We ran PET-MAD-S 1.6 (machine-learned potential) on TiS (P63/mmc) (-3.6% uniaxial strain along [1-100], other dimensions held) (remark: without LO-TO splitting) and found that its ω_max(Γ) is 348 cm^-1.